First-principles data

formula  symmetry  system  method  remark  result
S_Cu substitutional defect at the Σ5(210)[001] STGB in fcc Cu  -  GB coverage: 1 S/(0.14 nm²), loading: tension along the GB normal, T: 0 K, lateral lattice: fixed, bicrystal: 30 sites, min. width: 3.6 Å, GB spacing: 12 Å  RPBE  not checked against measurements; less sure, as a step didn't converge; a rearranged structure's, as it gave way in part first, so it may depend much on the loading steps; usually a few % past an instability  theoretical tensile strength (peak normal stress) 9.9 GPa
amorphous Ga-Zn oxide (Ga:Zn = 1:1)  -  O atom (bonded to 3 Ga and 1 Zn; 3.53 Å from the defect) at interstitial H (charge -1; as a hydroxyl; nearest metals Zn at 2.4 Å, Zn at 2.4 Å, Zn at 2.5 Å, Zn at 2.6 Å and Ga at 2.7 Å)  r²SCAN  such values missed their lab check; a learned potential made the glass; metals trap two of the electrons; includes a lasting rearrangement of the glass  ¹⁷O quadrupole coupling constant (C_Q) 2.32 MHz; electric field gradient asymmetry parameter 0.66
isolated Pd adatom on the fully condensed, siloxane-capped α-quartz SiO2(0001) surface  -  -  transition-state theory on HSE06//r²SCAN+rVV10 with r²SCAN+rVV10's prefactor  the same calculation in r2SCAN+rVV10 missed its lab check on barriers; only a scale, as the barrier is under 3 kT  hopping rate per path in the easiest direction at 25 °C 2.8e+11 s⁻¹; hopping rate per path in the easiest direction at 100 °C 3.7e+11 s⁻¹; hopping rate per path in the easiest direction at 250 °C 5e+11 s⁻¹; hopping rate per path in the easiest direction at 400 °C 6e+11 s⁻¹
bare (0001)-oriented titanium surface  -  ordered monolayer of the phosphonic acid C18H39O3P (R-PO(OH)2 → RPO3H* + ½ H2, R = octadecyl), packing density 3.37 molecules/nm², 1 per supercell  r²SCAN+rVV10 on rev-vdW-DF2 geometries  this kind of calculation missed its lab check; r2SCAN+rVV10's magnetism here may be an artefact; such changes were mostly too negative; a packing with broken molecules is lower, so the layer may not last; without spin, though the layer may be magnetic  work function difference (coated minus uncoated) -2.14 eV
3.1 HF nm⁻² adsorbed on fluorinated anatase TiO2(001) bearing 4.7 terminal F nm⁻²  -  removal of one surface atom as TiF4(g), surface unit cell of 1.28 nm²  r²SCAN+rVV10  not checked against measurements; a rebuilt layer, which a real surface needn't reach; an upper bound  removal energy of the most easily removed site found, with surface species providing any ligands 3.47 eV
wurtzite GaN  P63mc  Fe on Ga's site next to interstitial Li, charge 0, spin 2, about Cs symmetry, nucleus: Ga with 4 N at 1.91 to 1.97 Å, 3.19 Å from the atom with the most spin  r²SCAN on HSE06 geometries  the isotropic part lacks core polarization; in a test radical the isotropic part was over 25% off the all-electron value  ⁶⁹Ga isotropic hyperfine coupling 11.5 MHz; axial hyperfine coupling constant b of ⁶⁹Ga (with A∥ = a + 2b) 0.89 MHz
two WSSe layers sliding from AbA BcB to AbA CaC stacking, the top one Se-W-S and the bottom one S-W-Se from below  -  4 GPa out-of-plane compression, bottom-to-top site notation, anions capitalized  rev-vdW-DF2  not checked against measurements  lattice constant a (taken from the isolated layer and kept fixed) 3.234 Å; change in the electrostatic potential jump, upper minus lower vacuum 160.1 mV; switchable P_2D (half the absolute change in vertical dipole per area) 0.709 pC/m; monolayer 2D elastic constant C11 137.3 N/m; monolayer 2D elastic constant C12 26.4 N/m
the reaction SiH3Cl* → SiH2Cl* + H* on Si-terminated IrSi(011) (axes b < a < c) precovered with 19.1 Ir per nm²  -  1.57 nm² cell  RPBE//rev-vdW-DF2  it may split as it lands; the saddle is mainly another motion than the bond's breaking  activation barrier relative to the adsorbed reactant 0.20 eV
the reaction Si2H6* → SiH3SiH2* + H* on Mo(110) precovered with 7.1 F per nm²  -  1.12 nm² cell  rev-vdW-DF2  the layer rearranges into a higher form than its reference, and a lower one may exist  net Bader charge of the adsorbate at the transition state -0.88 e; E_ZPE(TS) − E_ZPE(IS) -0.05 eV
gaseous Sn(hmds)(OH)⁺  -  doublet, cation of: (bis(trimethylsilyl)amido)(hydroxo)tin  ωB97X-D3(BJ)  -  Sn-N internuclear distance 2.195 Å; Sn-O internuclear distance 1.959 Å; N–Sn–O angle 84 degrees
3C-carborundum  F-43m  pair made of B on the Si site and H in an interstitial position (B_Si–H_i), 3C polytype, charge 0, C3v symmetry  r²SCAN  -  length of the defect's H-C bond 1.088 Å; length of the defect's B-H bond 1.557 Å; total magnetic moment (spin contribution) 0 μ_B
β-Si3N4(10-10) with 4.5 NH2 and 4.5 NH per nm²  -  band of the antisymmetric C-H stretch of CH3 bonded to Si (6 modes per cell) at the reacting site after the step N-H* + SiMe3(NMe2) → N-SiMe3* + HNMe2, 1.3 nm² cell  r²SCAN+rVV10  such values missed their lab check in r2SCAN+rVV10; the product may have lower forms  harmonic wavenumber of the lowest mode in the band 3078 cm^-1; ν̃_harm of the band's highest-wavenumber component 3110 cm^-1; harmonic IR band position for out-of-plane polarization 3090 cm^-1; IR frequency in the harmonic approximation, with the E-field along the surface 3098 cm^-1
the reaction Si2H6* → SiH3SiH2* + H* on Ru(10-15) precovered with 5.9 Si per nm²  -  1.35 nm² cell  rev-vdW-DF2  this method missed its lab check on clean surfaces' barriers; an adsorbate has partly split  reverse activation energy relative to the separately adsorbed products 1.08 eV
the reaction Ir(CH2CHCH2)(CO)3* → Ir(CH2CHCH2)(CO)2* + CO* on Ir(211) precovered with 7.7 CO per nm²  -  1.82 nm² cell  harmonic transition-state theory on optB88-vdW//rev-vdW-DF2  the same calculation in rev-vdW-DF2 missed its lab check on clean surfaces' barriers; may be too fast, as any rise to the separated fragments isn't counted  log10(reaction probability per collision from the gas) at 300 °C, site blocking by the layer ignored 0.0
aluminium antimonide (AlSb)  F-43m  Al primary knock-on atom (PKA), T = 0 K, 144 atoms, CN = 4 (Sb), initial velocity along [-1 -0.72 0.65], 11° off the PKA→bonded neighbor vector, impact parameter b = 0.5 Å to Sb 2.6 Å ahead  r²SCAN molecular dynamics  -  peak displacement of the struck atom (18.8 eV recoil) 5.82 Å; peak displacement of the struck atom (20.6 eV recoil) 5.78 Å
Si4O5N2 on Si(001)  -  Si dangling bond (backed by three Si, a centre of the Pb family) with B in place of the Si near the interface, 0.9 Å deep in Si, measured from interface 1  r²SCAN  one site in one model; not checked against measurements  passivation reaction energy (negative if exothermic) exchanging atoms with α-rhombohedral B and Si (Fermi level at mid-gap of Si) 0.48 eV
a-In–Ga–Zn–O with cation ratio In:Ga:Zn = 3:2:1  -  O vacancy holding one H (charge -1; with two electrons trapped on metals)  r²SCAN  not checked against measurements; a learned potential made the glass; without the cell's charged background, about 0.2 eV higher per unit of positive charge; with the core hole its sign may differ; most sites may ionize in a larger cell; some sites include a lasting rearrangement of the glass; most sites are probably less stable than at charge +1  initial-state O 1s core-electron binding energy shift (ΔCEBE) from the same atoms in the defect-free host, averaged over O within 4 Å of the defect, mean of 32 sites sampled -0.04 eV; initial-state ΔE_B(O 1s) (mean for the defect's O neighbors within 4 Å, referenced to the same atoms in the defect-free cell, lowest of 32 sites) -0.19 eV; initial-state ΔE_B(O 1s) (mean for the defect's O neighbors within 4 Å, referenced to the same atoms in the defect-free cell, highest of 32 sites) 0.29 eV
InGaZnO4  P2/m  W on In's site next to interstitial O, with its cations ordered, on the In site with 6 O neighbours at a mean 2.19 Å, net spin 1 μB at charge +2 and 0 μB at charge +1, in a metastable form at charge +1  HSE06  one charge is never the lowest (negative U)  (+1/+2) level relative to the valence band maximum 1.11 eV; (+1/+2) level's depth below the conduction band minimum 1.91 eV
reconstructed bare monoclinic HfO2(001) with 2.8 nm⁻² of O sites then each taken by 2 Cl  -  recoil ejection of HfCl2 from the surface, single trajectory, E_recoil = 11.56 eV, HfCl2 with its bridging ligands kicked collectively along the outward normal, 3 Hf–O + 2 Cl–Hf bonds to the surface, Hf depth 2.27 Å below the top atom, cell area 1.06 nm², 0 K  r²SCAN molecular dynamics  may be off, as the trajectory didn't conserve energy well  potential energy change at 20.04 fs 1.70 eV; potential energy change at 38.04 fs 3.90 eV; potential energy change at 62.04 fs 5.44 eV; potential energy change at 92.04 fs 6.48 eV; potential energy change at 131.04 fs 7.39 eV; potential energy change at 182.04 fs 7.75 eV
Si(110) with a single hydrogen atom chemisorbed on each first-layer silicon atom  -  etch step (*Si)(*SiH)2Si(OH) + HF(g) → (*SiH)2SiF(OH) + *SiH (HF breaking the Si-Si back bond), 1.25 nm² supercell  r²SCAN+rVV10  -  change in the slab's outward dipole per simulation cell on going from the unreacted surface to the saddle point 0.11 e Å; Hirshfeld (stockholder) charge of the reacting fluorine atom in the activated complex -0.09 e; Hirshfeld (stockholder) charge of the reacting hydrogen atom in the activated complex 0.09 e; change Δp in the outward component of the cell's electric dipole moment from the starting surface to the final state with products adsorbed 0.07 e Å
CH2C(O)CHC(CH2)O + O → CH2C(O)CHC(CH)O + OH reaction with all species adsorbed on Rh(100)  -  -  harmonic transition-state theory on r²SCAN+rVV10//rev-vdW-DF2  the same calculation in rev-vdW-DF2 missed its lab check on barriers  log10(k_f/s⁻¹) at 200 °C, per site at unit coverages -0.7; log10(k_f/s⁻¹) at 300 °C, per site at unit coverages 1.6; log10(k_f/s⁻¹) at 400 °C, per site at unit coverages 3.3; log₁₀(k_−1/s⁻¹), reverse step, per site with θ = 1 for each reacting adsorbate, T = 300 °C 3.8
TiSi2  Cmcm  Fe migration by the vacancy mechanism, on Ti's site, paired with a vacancy of Ti, axes a < c < b  r²SCAN  -  net atomic charge of Fe from Bader analysis, lowest-energy state 0.25 e; magnetic moment of Fe in the lowest-energy state 2.32 μ_B; ground-state relaxation volume -8.0 Å^3; nearest iron-silicon separation in the lowest-energy state 2.49 Å
aqueous reaction H3PO4 + Sc(OH)2(NHScCl2(H2O))(H2O) → ScCl2(OP(O)(OH)2)(H2O) + Sc(OH)2(NH2)(H2O)  -  solutes in molecular (undissociated) form, 1 M in pure water, implicit solvation only  ωB97M-V/C-PCM//B3LYP-D4  checked against only a few measurements  ΔG of reaction (25 °C) -72.0 kJ/mol
amorphous In-Zn-O with In:Zn = 1:2  -  Zn atom (bonded to 4 O; 3.75 Å from the defect) at an O vacancy holding one H (charge +1; as H on metal; the missing O was bonded to 2 In and 1 Zn; nearest metals Zn at 1.8 Å, In at 2.0 Å, In at 2.3 Å, In at 3.2 Å and Zn at 3.5 Å)  r²SCAN  not checked against measurements; a learned potential made the glass; without the cell's charged background, about 0.2 eV higher per unit of positive charge; with the core hole its sign may differ  ΔE_B(Zn 1s, initial state) with respect to the pristine-film Zn average 0.04 eV; initial-state Zn 1s core-level binding energy shift relative to the same atom in the defect-free structure -0.05 eV
one Si atom on free-standing monolayer 1H-MoS2 with two S vacancies, one in each face and as close as they can be  -  where the atom lands  r²SCAN+rVV10  bonds of the sheet break open  vertical distance from the central plane of the sheet 1.30 Å; Bader charge on Si 0.32 e; magnetic moment on Si within the projector augmented-wave sphere 0.00 μ_B; nearest-neighbor distance from guest Si to sheet Mo 2.33 Å; maximum atomic displacement in the sheet 0.32 Å; net spin magnetisation 0.00 μ_B
diffusion of N interstitials along the Σ5 (310) symmetric tilt boundary with [001] tilt axis in CsCl-type RuAl  -  -  RPBE  not checked against measurements  activation energy for migration along [001] 0.87 eV; activation energy for migration along [1-30] 2.03 eV; excess migration barrier over bulk for the easiest direction -0.77 eV; migration barrier in the easiest direction minus the bulk's, plus the segregation energy -1.50 eV
titanium trialuminide (TiAl3)  I4/mmm  Cr in solid solution, chemical potentials bounded by the elemental phases or spontaneous vacancy formation, competing compounds not considered  RPBE on r²SCAN geometries  the same calculation in r2SCAN missed its lab check; this route is in doubt  activation energy for Al-vacancy-mediated diffusion at equilibrium under Ti-rich conditions, referenced to the most stable site 2.48 eV; equilibrium activation energy for diffusion by the Al vacancy mechanism, relative to its most stable site (Al-rich limit) 4.74 eV
amorphous In-Zn-O with In:Zn = 1:3  -  In atom (bonded to 6 O; 3.07 Å from the defect) at interstitial H (charge +1; as a hydroxyl; nearest metals Zn at 2.4 Å, Zn at 2.4 Å, Zn at 2.6 Å, Zn at 2.6 Å and In at 2.6 Å)  HSE06 on r²SCAN geometries  such values missed their lab check, which had only other elements; a learned potential made the glass  ¹¹⁵In quadrupole coupling C_Q (eQV_zz/h) 252 MHz
transition state of the gas-phase abstraction Rh(MeCp)(chd) + NH2 → Rh(cyclo[C(CH2)CHCHCHCH])(chd) + NH3  -  doublet path; chd: 1,3-cyclohexadiene  ωB97X-D3(BJ)  -  breaking C–H bond length 1.27 Å; MBO(C–H) for the breaking bond 0.63; forming N–H bond length 1.34 Å; MBO of the forming N–H bond 0.44
polar Pca2₁ Hf0.5Zr0.5O2 with cation-site Al and anion-site H fractions of 3.12% and 1.56% respectively  -  0 GPa, Zr16Hf15AlO63H quasirandom supercell, single configuration  r²SCAN  not checked against measurements  mean high-frequency relative permittivity 4.86
originally bare VN(100) in which 1.5 N per nm² were replaced by 3 Cl apiece  -  removal of one surface atom as VCl(g), surface unit cell of 0.67 nm²  RPBE//r²SCAN+rVV10  not checked against measurements; an upper bound; its electronic state is in doubt  removal energy of the most easily removed site found, with surface species providing any ligands 4.91 eV
(0001)-oriented wurtzite Ga0.67Sc0.33N between short-circuited carbon-terminated TiC(111) electrodes  -  single-domain film of 8 cation layers, zigzag-chain ordering of the minority cation, NaCl-type TiC coherently strained to the film  r²SCAN+rVV10  not checked against measurements; the electrode is strained by up to 6.3%; an electrode reconstructed; an interface reacted  P_z(film center)/P_z(bulk) 101 %